compound  symmetry  system  theory  remark  result
hexagonal Cu1 Mg1 O2  P6̄m2  +1% isotropic strain within the (0001) plane  DFT (r2SCAN)  doubtful: the k-mesh, or the interpolation on it, may be too coarse  mean distance to the nearest neighbour 2.021 Å; shortest distance from Cu to its first shell of neighbours 2.021 Å; longest distance from Cu to its first shell of neighbours 2.044 Å
AlBN$_2$  Pmm2  at 3 gigapascals  r2SCAN+D3(BJ)  -  volume 10.8 Å³ per atom